{"formula": "a-SiO2 with a surface OH coverage of 4.1 per nm²", "case": "reaction [C2F3O2]* + MoO2Cl2 → Cl* + [C2F3O2]MoO2Cl at a full inhibitor layer of CF3COOH (bound by CF3COOH + OH* → C2O2F3* + H2O; 3.4 per nm²), 1.45 nm² supercell", "xc": "HSE06-D3(BJ)//r²SCAN+rVV10", "remark": "not checked against measurements; one patch of a glass that a learned potential made; the slab has a lower form", "E_TS relative to the separated reactants [eV]": 1.43, "E_TS − E_IS, with the adsorbed state as initial state (IS) [eV]": 1.85, "reaction energy with the products still adsorbed, referenced to the separated reactants [eV]": -0.04, "energy of the separated products relative to the separated reactants [eV]": 0.57}
{"formula": "clean Ru(0001) surface", "case": "reaction Ta(NMe2)5 → C10H29N5Ta* + H* (by C-H scission; Ta(NMe2)5 = pentakis(dimethylamido)tantalum) at a full inhibitor layer of aniline (bound by aniline → C6H6N* + ½ H2; 1.9 per nm²), less one molecule per cell,, 1.57 nm² supercell", "xc": "optB88-vdW//r²SCAN+rVV10", "remark": "not checked against measurements", "E_TS relative to the separated reactants [eV]": -0.79, "E_TS − E_IS, with the adsorbed state as initial state (IS) [eV]": 0.58, "change in transition-state energy on inhibition, inhibited minus uninhibited, most favourable site on each surface [eV]": 0.52, "reaction energy with the products still adsorbed, referenced to the separated reactants [eV]": -1.51}